Compound; Space group; System; Theory; Remark; Result
tetragonal ordered NaCl0.2Br0.8; I4/mmm, #139; -; hybrid DFT (HSE06); -; calculated smallest direct gap 5.386 eV
triclinic AlGa2In3P6; P1, #1; substitutional cadmium impurity at the indium site (CdIn) (site 1 of 2), 1 in 9; r2SCAN+SOC; doubtful: it includes the strain energy of another functional's geometry; substitution energy 1.25 eV
cubic ordered Na0.75Li0.25H; Pm-3m, #221; -; DFT (r2SCAN); -; E_f -0.29 eV atom⁻¹
orthorhombic AgCuO; Cmme, #67; -; DFT (r2SCAN); doubtful: the cell and its end members may not have kept one structure; ΔH_mix relative to Cu2O (Pn-3m) and Ag2O (Pn-3m) -37.33 meV per atom